| formula | symmetry | system | theory | remark | result | lab value |
|---|---|---|---|---|---|---|
| monoclinic chromium(II) bromide (CrBr$_{2}$) | C2/m | nanosheet, 4 layers | r2SCAN+rVV10 | not the ground state | E$_{vac}$ − E$_{CBM}$ 4.4 eV | - |
| HfZrO4 | P21/m | (010) surface, 7.1 Å film | r2SCAN+rVV10 | doubtful: it includes the strain energy of another functional's geometry | surface energy σ 1.5 J/m2 | - |
| rutile vanadium dioxide | P4$_{2}$/mnm | neutral vacancy on the vanadium sublattice (v$_{\mathrm{V}}$), 24-atom cell, O-rich | DFT-PBE | - | formation energy -2.7 eV | - |
| tetragonal BiCuSeO | P4/nmm | (100) slab, 7.9 Å film | PBE+D3 | - | E$_{vac}$ − E$_{CBM}$ 3.9 eV | - |
| 6H-SiC | P63mc | - | WC | - | calculated max. energy gap near E$_{F}$ 1.925 eV; calculated energy gap between occupied and unoccupied states 1.925 eV | band gap 2.9 eV (6H, 298 K) |
| rock-salt zinc oxide | - | (001) slab, 10.7 Å film | DFT-PBE | - | E$_{vac}$ − E$_{VBM}$ 5.1 eV | ZnO (P63mc): ionisation energy 8 eV (approximate) |
| Co2NiCu2Al5 | P4mm | - | DFT-PBEsol | - | a-axis lattice constant 2.855 Å; c-axis length 14.73 Å | - |
| NbC | I4/mmm | N substituting for C, under +1.6% of biaxial strain in the (001) plane, 1 in 16 | PET-OMAD-S (machine-learned potential) | - | substitution energy E$_{sub}$ -1.4 eV | - |
| LaMn2Ge2 | I4/mmm | neutral La vacancy, 25-atom cell | PW91 | - | density of electronic states g(E) within roughly 0.4 eV on either side of the Fermi level 0.767 states/eV per atom; spin polarization near the Fermi level -28.50 %; net μ$_{spin}$ per cell 20.13 μ_B; largest on-site spin moment 2.197 μ_B | - |
| Co2ZrSi2 | I4/mmm | Mn substituting for Co, 1 in 10 | DFT-PBEsol | - | density of electronic states g(E) within roughly 0.4 eV on either side of the Fermi level 0.636 states/eV per atom | - |
| trigonal Tl$_{4}$GeSnF$_{12}$ | P-3m1 | neutral vacancy on the F sublattice (VF) (next to 1 Sn), 36-atom cell, from the pure elements | SevenNet-l3i5 (machine-learned potential) | - | formation energy 4.1 eV | - |
| monoclinic zirconium disulfide (ZrS$_{2}$) | P2$_{1}$/c | (001) slab, 12.4 Å film | DFT-PBEsol | - | surface energy σ 0.9 J/m2 | - |